First-principles data

* Pd₇Se₆ (No. 221), (100) surface: r2SCAN adsorption energy of whole CH4 in r2SCAN -0.25 eV